Computed values

PET-OMat-S (machine-learned potential) gives hexagonal SiC (carborundum) (P6̄m2) a relative energy vs. the P3m1 polymorph of 1316 meV per atom.